DFT results

[r²SCAN] FeOPdTe [No. 129]: F_vib(50 K) = 35 meV atom⁻¹, F_vib(100 K) = 30 meV atom⁻¹, F_vib(200 K) = 10 meV atom⁻¹, F_vib(298 K) = -20 meV atom⁻¹, F_vib(600 K) = -155 meV atom⁻¹, F_vib(1000 K) = -393 meV atom⁻¹
[r²SCAN] BErO3 [No. 15]: F_vib(50 K) = 95 meV atom⁻¹, F_vib(100 K) = 94 meV atom⁻¹, F_vib(200 K) = 87 meV atom⁻¹, F_vib(298 K) = 74 meV atom⁻¹, F_vib(600 K) = 6 meV atom⁻¹, F_vib(1000 K) = -136 meV atom⁻¹
[r2SCAN+U] Ca2FeGaO5 [Pnma]: F_vib(50 K) = 62 meV atom⁻¹, F_vib(100 K) = 60 meV atom⁻¹, F_vib(200 K) = 51 meV atom⁻¹, F_vib(298 K) = 34 meV atom⁻¹, F_vib(600 K) = -54 meV atom⁻¹, F_vib(1000 K) = -228 meV atom⁻¹
[r2SCAN+U] BaNiO5Sm2 [No. 71]: F_vib(50 K) = 50 meV atom⁻¹, F_vib(100 K) = 47 meV atom⁻¹, F_vib(200 K) = 34 meV atom⁻¹, F_vib(298 K) = 12 meV atom⁻¹, F_vib(600 K) = -96 meV atom⁻¹, F_vib(1000 K) = -295 meV atom⁻¹
[r2SCAN+U] Mg2O6ScW [No. 1]: F_vib(50 K) = 70 meV atom⁻¹, F_vib(100 K) = 70 meV atom⁻¹, F_vib(200 K) = 63 meV atom⁻¹, F_vib(298 K) = 49 meV atom⁻¹, F_vib(600 K) = -28 meV atom⁻¹, F_vib(1000 K) = -185 meV atom⁻¹
[r²SCAN] OSiY [No. 166]: F_vib(50 K) = 54 meV atom⁻¹, F_vib(100 K) = 53 meV atom⁻¹, F_vib(200 K) = 43 meV atom⁻¹, F_vib(298 K) = 25 meV atom⁻¹, F_vib(600 K) = -70 meV atom⁻¹, F_vib(1000 K) = -253 meV atom⁻¹
[r²SCAN] LaP4Ru4Y [No. 123]: F_vib(50 K) = 42 meV atom⁻¹, F_vib(100 K) = 40 meV atom⁻¹, F_vib(200 K) = 25 meV atom⁻¹, F_vib(298 K) = 1 meV atom⁻¹, F_vib(600 K) = -113 meV atom⁻¹, F_vib(1000 K) = -322 meV atom⁻¹
[r2SCAN+rVV10] SrTeO3·H2O [No. 14]: F_vib(50 K) = 121 meV atom⁻¹, F_vib(100 K) = 119 meV atom⁻¹, F_vib(200 K) = 108 meV atom⁻¹, F_vib(298 K) = 90 meV atom⁻¹, F_vib(600 K) = 5 meV atom⁻¹, F_vib(1000 K) = -157 meV atom⁻¹